Computed values

1. gamma-magnesium silver antimonide(110), 11.4 Å film: PBE+D3(BJ) (remark: doubtful: it includes the strain energy of another functional's geometry) E_surf 0.98 J/m^2
2. GaScN2(11-20) (P3m1), 5.1 Å film: PBE CBM depth below vacuum 2.93 eV
3. AlNbO4 (Cmmm): MACE-MPA-0 (machine-learned potential) formation enthalpy -2.86 eV per atom
4. Mo2S3Se (Pmn2_1), neutral S-on-Se antisite defect (S_Se), 24-atom cell, from the pure elements: MACE-MPA-0 (machine-learned potential) (remark: doubtful: it includes the strain energy of another functional's geometry) energy of formation -0.48 eV
5. AlSc3YN5 (Cm): LDA (remark: doubtful: it includes the strain energy of another functional's geometry) formation enthalpy -2.06 eV per atom
6. NbSn2TiS8 (P3m1), substitutional In impurity at the Sn site (In_Sn) (site 2 of 2), 1 in 6: PBE+D3(BJ) substitution energy 0.65 eV
7. Zn2SO (P-4m2): PET-OMAD-S+D3(BJ) (machine-learned potential) θD from the mean sound velocity 349.4 K
8. WMo2Ta2HfC6 (Pm): SCAN (remark: doubtful: it includes the strain energy of another functional's geometry) alloy formation enthalpy from the Pm parent compounds HfTa2Mo3C6 and HfTa2W3C6 -3.554 meV/atom